r2SCAN gives trigonal Zn2SrBaO2Se2 [P3m1, trigonal] an rms displacement of Ba along c at 298 K of 0.116 Å, an rms thermal displacement of Ba atoms normal to the c axis at 298 K of 0.095 Å, an rms displacement of Sr along c at 298 K of 0.110 Å, an rms thermal displacement of Sr atoms normal to the c axis at 298 K of 0.091 Å, an rms displacement of Zn along c at 298 K of 0.098 Å and an rms thermal displacement of Zn atoms normal to the c axis at 298 K of 0.114 Å. r2SCAN predicts that La3LuBeS7 [P63] has an rms displacement of La along c at 298 K of 0.108 Å, an rms thermal displacement of La atoms normal to the c axis at 298 K of 0.092 Å, an rms displacement of Lu along c at 298 K of 0.073 Å, an rms thermal displacement of Lu atoms normal to the c axis at 298 K of 0.091 Å, an rms displacement of Be along c at 298 K of 0.098 Å and an rms thermal displacement of Be atoms normal to the c axis at 298 K of 0.107 Å. r2SCAN predicts that orthorhombic Ga2Sr3N4 [Pnna, orthorhombic] has an rms displacement of N along the a axis at 298 K of 0.094 Å, an rms displacement of N along the b axis at 298 K of 0.081 Å and an rms displacement of N along c at 298 K of 0.098 Å. r²SCAN+U predicts that monoclinic MoSrO3 [P21/m, monoclinic] has an rms displacement of Sr along the a axis at 298 K of 0.089 Å, an rms displacement of Sr along the b axis at 298 K of 0.084 Å, an rms displacement of Sr along c at 298 K of 0.085 Å, an rms displacement of Mo along the a axis at 298 K of 0.052 Å, an rms displacement of Mo along the b axis at 298 K of 0.054 Å and an rms displacement of Mo along c at 298 K of 0.052 Å.